Bi2Sb4S3Te6 [Cm, No. 8], 2D form, 1L
functional: HISS
remark: doubtful
ionization energy: 5.5 eV

CrB-type tantalum monoboride, Cl dopant on a B site (Cl_B), x_Cl = 12.5%
functional: r2SCAN
density of states within about 0.4 eV of the Fermi level: 0.304 states/eV per atom

(001) NiEuSi2 surface [Cmcm, No. 63], 4.0-Å-thick slab
functional: PBEsol
remark: not the ground state
mean distance to the nearest neighbour: 2.445 Å
distance between the film's outermost nuclei: 2.349 Å
shortest distance between two atoms: 2.221 Å

(001) Zn2CuP2O8 surface [P-1, No. 2], 6.1-Å-thick slab
functional: PBEsol+SOC
remark: doubtful: it includes the strain energy of another functional's geometry
surface energy: 0.3 J/m2

ScIrO4 [P21/c], (001) surface, 7.0 Å film
functional: r2SCAN
electron affinity: 5.7 eV

Os4YLa [F-43m, No. 216], Lu dopant on an Y site (Lu_Y), substituted fraction x = 1/4
functional: r2SCAN
lattice constant a: 7.634 Å
mean distance from the doped site to its 16 nearest neighbours: 3.180 Å
change in volume per atom: -0.335 %

InAg2AuSc4 [R-3m, No. 166]
functional: HSE06
density of states within about 0.4 eV of the Fermi level: 0.532 states/eV per atom

(100) BiIrS surface [Pca2_1, No. 29], 12.3-Å-thick slab
functional: rVV10
ionization energy: 4.7 eV